Calculated properties

| Crystal | Symmetry | Case | Method | Calculated smallest direct gap [eV] | measured |
|---|---|---|---|---|---|
| hexagonal cadmium sulfide (CdS) | #186 | in the CdSe lattice | DFT-HSE06 | 1.919 | unstrained CdS (P63mc): band gap 2.4 eV (295 K) |